Task: estimate the RPBE//rev-vdW-DF2 result for the reaction Ir(C2H4)2(Cp)* → Ir(C2H4)(Cp)* + C2H4* on Ir(111) precovered with 3.7 NH per nm² (1.61 nm² cell) (remark: the layer has a lower arrangement that the search missed; the search may have missed a lower arrangement of the layer; a lower path, on which other bonds change too, may exist; DFT didn't follow the whole path).
Answer: activation barrier relative to the adsorbed reactant 2.36 eV and apparent activation energy relative to the gas-phase reactant 2.45 eV

Task: estimate the r²SCAN+rVV10//rev-vdW-DF2 result for CH$_3$OH* → CH$_3$O* + H* on Rh(111) precovered with 11.9 O/nm² (1.01 nm² cell) (remark: the same calculation in rev-vdW-DF2 missed its lab check on clean surfaces' barriers; the slab's lower magnetic state isn't used).
Answer: activation barrier relative to the adsorbed reactant 1.52 eV, reverse activation barrier from the separately adsorbed products 0.39 eV, apparent activation energy relative to the gas-phase reactant 0.49 eV and TS energy shift, covered minus clean surface, gas-referenced 0.45 eV

Q: What does rev-vdW-DF2 give for the reaction Al(acac)(CH3)2* → Al(acac)(CH3)* + CH3* on Al/Cu-terminated θ-CuAl2(101) (acac: acetylacetonate) (remark: this method missed its lab check)?
A: The activation barrier relative to the adsorbed reactant is 0.70 eV and the apparent activation energy relative to the gas-phase reactant is -0.47 eV.

Task: estimate the optB88-vdW//rev-vdW-DF2 result for the reaction Ru(CH3)Cp(CO)2* → Ru(CH3)Cp(CO)* + CO* on Ru(0001) precovered with 7.5 CO per nm² (1.59 nm² cell) (remark: the same calculation in rev-vdW-DF2 missed its lab check on clean surfaces' barriers).
Answer: activation barrier relative to the adsorbed reactant 0.31 eV, apparent activation energy relative to the gas-phase reactant -1.91 eV and TS energy shift, covered minus clean surface, gas-referenced 0.66 eV